Computed values

[r²SCAN] AlW₃N₅ (space group Pmn2₁): bulk modulus K = 280 GPa
[r²SCAN] BeB₂O₄ (space group Pmn2₁): bulk modulus K = 211 GPa
[r2SCAN+rVV10] MgBeTe₂ (space group I4̄2d): bulk modulus K = 48 GPa
[r²SCAN] Sr₄Sb₂O₉ (space group P2₁/c): bulk modulus K = 116 GPa
[r²SCAN] BaW₄O₁₂ (space group Im3̄m): bulk modulus K = 242 GPa
[r²SCAN] Mn₃Ni₄Ga (space group P4/mmm): bulk modulus K = 155 GPa
[r²SCAN] BaHfN₂ (space group P4/nmm): bulk modulus K = 112 GPa
[r²SCAN] CaMn₃Au₂ (space group P6/mmm): bulk modulus K = 76 GPa
[r²SCAN] ZnPt₃O₄ (space group Cmmm): bulk modulus K = 188 GPa
[r²SCAN] Fe₁₃Co₂Rh₅ (space group I4/mmm): bulk modulus K = 207 GPa
[r²SCAN] V₅Mn₄C₂ (space group I4/mmm): bulk modulus K = 137 GPa
[r²SCAN] CaCuSb (space group P6₃/mmc): bulk modulus K = 58 GPa